gas-phase dissociative electron attachment e⁻ + CF3C≡CF → CF3 + C2F⁻, parent molecule: tetrafluoropropyne / ωB97M-V//ωB97X-D3(BJ) (remark: not checked against measurements) / thermochemical threshold E_th(0 K) 2.23 eV